Calculated properties

Calculations on carbon replacing oxygen in baddeleyite (O₂Zr) (C1-symmetric defect at the 4-fold O site, q = -2) with RPBE at r²SCAN's lattice yield an average distance between the defect C atom and 4 neighboring Zr atoms of 2.134 Å.